| formula | symmetry | theory | result |
|---|---|---|---|
| Co2CaB6 | Immm, no. 71 | r²SCAN | resistivity times mean free path along worst axis 53.5 ×10⁻¹⁶ Ω m² |
| In2MgSc2 | P4/mbm, no. 127 | r²SCAN | resistivity times mean free path along worst axis 23.3 ×10⁻¹⁶ Ω m² |
| RhCrZr2 | P4/mmm, no. 123 | r²SCAN | resistivity times mean free path along worst axis 77.1 ×10⁻¹⁶ Ω m² |
| La2Cu4Zn5 | Fmmm | r²SCAN | resistivity times mean free path along worst axis 20.9 ×10⁻¹⁶ Ω m² |
| AlGa2Pd2Ba | Cmcm, no. 63 | r²SCAN | resistivity times mean free path along worst axis 23.4 ×10⁻¹⁶ Ω m² |
| Al2Ga7 | P-31m, no. 162 | r²SCAN | resistivity times mean free path along worst axis 6.33 ×10⁻¹⁶ Ω m² |
| Sc6CN2 | C2/m | r²SCAN | resistivity times mean free path along worst axis 72.8 ×10⁻¹⁶ Ω m² |
| Sn2Pd3Sr2 | C2/m, no. 12 | r²SCAN | resistivity times mean free path along worst axis 210 ×10⁻¹⁶ Ω m² |
| BaSrGe3 | Cmcm | r²SCAN | resistivity times mean free path along worst axis 44.8 ×10⁻¹⁶ Ω m² |
| WNb2Ta2Ti4 | P-1, no. 2 | r²SCAN | resistivity times mean free path along worst axis 10.4 ×10⁻¹⁶ Ω m² |
| In4AgPd3Sr2 | P-4m2, no. 115 | r²SCAN | resistivity times mean free path along worst axis 24.1 ×10⁻¹⁶ Ω m² |
| InPtBa2O6 | R-3m, no. 166 | r²SCAN | resistivity times mean free path along worst axis 94.9 ×10⁻¹⁶ Ω m²; spin polarisation of current -100 % |
| CaLa2Pt2 | P4/mbm | r²SCAN | resistivity times mean free path along worst axis 20.7 ×10⁻¹⁶ Ω m² |
| NbGa2 | I41/amd | r²SCAN | resistivity times mean free path along worst axis 42.1 ×10⁻¹⁶ Ω m² |
| MnMg15 | P-6m2, no. 187 | r²SCAN | resistivity times mean free path along worst axis 19.1 ×10⁻¹⁶ Ω m²; spin polarisation of current 20 % |
| Ag5Ba6 | Immm, no. 71 | r²SCAN | resistivity times mean free path along worst axis 24.6 ×10⁻¹⁶ Ω m² |